First-principles data

r2SCAN with semicore states predicts that a Zn atom (bonded to 4 O at 1.93 to 2.00 Å) in amorphous InGaZnO4 with a low mass density of 5.53 g cm⁻³ (pristine, quenched model 7) (remark: such values missed their lab check; a learned potential made the glass; the sign means little, as η is near 1) has a zinc-67 quadrupolar coupling C_Q of 16.3 MHz.